DFT results

Q: What does SG4 give for tetragonal InAl$_3$Zn$_2$Y$_6$ in I4mm?
A: The formation enthalpy is -0.43 eV per atom.

Task: estimate the r²SCAN+D3(BJ) result for trigonal ordered Rb$_{0.5}$Li$_{2.5}$Bi in P3m1.
Answer: calculated lowest direct band-gap energy E$_{dir}$ 0.218 eV